crystal  case  functional  remark  harmonic-oscillator adsorption free energy at 10 Pa, 200 °C [eV]  harmonic-oscillator adsorption free energy at 10 Pa, 300 °C [eV]  harmonic-oscillator adsorption free energy at 10 Pa, 400 °C [eV]
WOI$_3$ adsorbed on the Si-terminated (112) surface of tetragonal WSi$_2$  -  r2SCAN+rVV10//rev-vdW-DF2  the same calculation in rev-vdW-DF2 missed its lab check on binding energies; the surface itself rearranges; some starts fell apart, so it may be short-lived  -2.51  -2.19  -1.88
cyclo[CH(CH(CH3)2)CH2CH2CH(CH3)CH2CH2] adsorbed on Ru(10-11)  -  rev-vdW-DF2  this method missed its lab check on binding energies  -0.05  0.22  0.48
MoO2Cl2 adsorbed on Mo/N-terminated β-Mo2N(001)  -  r2SCAN+rVV10//rev-vdW-DF2  the same calculation in rev-vdW-DF2 missed its lab check on binding energies  -4.54  -4.23  -3.93
CHD* on W(110)  chd: 1,3-cyclohexadiene  RPBE//rev-vdW-DF2  the same calculation in rev-vdW-DF2 missed its lab check on binding energies  0.18  0.47  0.76
SiO adsorbed on the Mo(111) surface  -  rev-vdW-DF2  this method missed its lab check on binding energies  -2.90  -2.66  -2.41
SiCl3N(CH3)2 adsorbed on Ru/Si-terminated CsCl-type RuSi(110)  -  r2SCAN+rVV10//rev-vdW-DF2  the same calculation in rev-vdW-DF2 missed its lab check on binding energies  0.44  0.71  0.97
Ta(CH$_3$O)$_5$ adsorbed on the Si-terminated TaSi$_2$(10-12) surface  -  optB88-vdW//rev-vdW-DF2  the same calculation in rev-vdW-DF2 missed its lab check on binding energies  -0.02  0.34  0.69
H$_2$O adsorbed on the Al-terminated RuAl(100) surface  -  RPBE//rev-vdW-DF2  the same calculation in rev-vdW-DF2 missed its lab check on binding energies  0.81  1.02  1.24